First-principles data

reaction SiCl* → Cl* + Si* on Si/Ti-terminated Ti5Si3(0001) by RPBE//rev-vdW-DF2 (remark: not checked against measurements; the program warned about an electronic state; its magnetic state may differ from rev-vdW-DF2's) => reaction energy (each species adsorbed separately) -1.27 eV
decomposition of adsorbed cyclo[C(CH₂)CCHCHCH] into the adsorbates cyclo[C(CH₂)CCCHCH] and H on ScSi(010) terminated by Sc and Si (unit cell with c < a < b) by optB88-vdW//rev-vdW-DF2 (remark: not checked against measurements) => reaction energy (each species adsorbed separately) 0.20 eV
the reaction CH3C(O)CHC(CH2)O* → CH3C(O)CHCCH2* + O* on Si-terminated PtSi(011) (axes b < a < c) by optB88-vdW//rev-vdW-DF2 (remark: not checked against measurements; the surface itself rearranges) => reaction energy (each species adsorbed separately) 0.03 eV
elementary step cyclo-CH(SiI₂)CHCHCHCH* → (Cp)* + SiI₂* on the Si termination of MnP-type RhSi(011) (lattice parameters b < a < c) by RPBE//rev-vdW-DF2 (remark: not checked against measurements) => reaction energy (each species adsorbed separately) 0.27 eV
amorphous HfO₂ with 6.7 OH per 100 Å² of surface, reaction O-H* + Ru(EtCp)2 → O-Ru(EtCp)* + EtCpH (Ru(EtCp)2 = bis(ethylcyclopentadienyl)ruthenium) at a full inhibitor layer of (dimethylamino)trimethylsilane (bound by SiMe3(NMe2) + H* → SiC3H9* + C2H7N; 2.5 per nm²), less one molecule per cell,, 1.19 nm² cell by HSE06-D3(BJ)//r²SCAN+rVV10 (remark: not checked against measurements; one patch of a glass that a learned potential made) => reaction energy (from the separated reactants to the adsorbed products) 0.91 eV, reaction energy (from the separated reactants to the separated products) 1.31 eV
the reaction Ta(CH3NCH2)* → Ta* + CH3NCH2* on Si-terminated TaSi2(10-12) by rev-vdW-DF2 (remark: this method puts whole depositions too far uphill) => reaction energy (each species adsorbed separately) 0.74 eV
H/Si(100)-(2×1) at one H per dimer atom, reaction EtOH → OEt* + H* (by O-H scission, opening one of the surface's Si-Si bonds; EtOH = ethanol), 1.18 nm² cell by r²SCAN+rVV10 (remark: not checked against measurements) => reaction energy (from the separated reactants to the adsorbed products) -0.92 eV
acac* + H₂O* → Hacac* + OH* on Ru(101̄5), Hacac: acetylacetone (enol), acac: acetylacetonate by RPBE//rev-vdW-DF2 (remark: not checked against measurements) => reaction energy (each species adsorbed separately) -0.11 eV
amorphous SiO2 with 4.1 OH per nm², reaction [C4H10O2Si]H* + Ru(EtCp)2 → [C4H10O2Si]Ru(EtCp)* + EtCpH (Ru(EtCp)2 = bis(ethylcyclopentadienyl)ruthenium) at a full inhibitor layer of butyltrihydroxysilane (bound by Si(nBu)(OH)3 + H* → SiC4H11O2* + H2O; 2.8 per nm²), less one molecule per cell,, 1.45 nm² cell by ωB97M-V//r²SCAN+rVV10 (remark: not checked against measurements; one patch of a glass that a learned potential made; the separated products may be too high; the slab has a lower form) => reaction energy (from the separated reactants to the separated products) 1.80 eV
CH₃CH* → CH₃C* + H* on Al/Ni-terminated NiAl(110) by RPBE//rev-vdW-DF2 (remark: not checked against measurements) => reaction energy (each species adsorbed separately) -0.32 eV
reaction Al(Me-amd)Cl* → Al(Me-amd)* + Cl* on Al-terminated RuAl(100), Me-amd: N,N'-dimethylacetamidinate by rev-vdW-DF2 (remark: this method puts whole depositions too far uphill) => reaction energy (each species adsorbed separately) 0.21 eV
OSG (SiCOH) with two methyl groups per three Si atoms (modeled as Si₂₇C₁₈O₄₅H₅₄), reaction Si-O + H2O → Si-OH + H-O of one molecule with one Si-O bond, at one 1.61 Å bond picked for a low transition state, with the attacked Si bonded to 4 O, and the leaving O to 2 Si at an angle of 133° to the bond by rev-vdW-DF2 on r²SCAN+rVV10 geometries (remark: the same calculation in r2SCAN+rVV10 missed its lab check on reaction energies; the glass is a bond-switching model) => reaction energy (from the free gas and the empty glass, negative if favourable) -0.08 eV